DFT results

A chlorine substitutional on sulfur in zincblende ZnS (No. 216) (μ$_i$ = μ$_i$(pure element) for every species) was studied in HSE06 (remark: not checked against measurements), where its formation energy for E$_F$ in the middle of the band gap equals 0.20 eV, its equilibrium charge state for a mid-gap Fermi level equals 1 e and its formation energy at the VBM for charge state +1 equals -1.49 eV. A nitrogen substitutional on arsenic in cubic Al$_8$SbAs$_7$ (No. 216) (ordered alloy, 24g site, 4 Al nearest neighbours at a mean 2.47 Å, elemental reservoirs) was studied in r2SCAN with HSE06 band edges (remark: not checked against measurements), where its formation energy for E$_F$ in the middle of the band gap equals 0.41 eV and its equilibrium charge state for a mid-gap Fermi level equals 0.00 e.